LaK2Sb3O10 (P23)
functional: r2SCAN+U
bulk modulus B0: 104 GPa

Y8Ru3Pt21 (Fm-3m), interstitial B
functional: r²SCAN
binding energy for single-B insertion: 3.01 eV
lattice volume expansion due to a single boron interstitial: 2.5 Å3
change in total magnetic moment of the cell on adding one B atom: -2.88 μB